DFT results

According to MACE-MPA-0 (machine-learned potential), Co1 Mn1 Sn2 (P2/m) has a formation energy of -0.07 eV atom⁻¹. According to DFT (LDA), PbPd3Te4 (Pmmm) (remark: doubtful) has a formation energy of -0.05 eV atom⁻¹.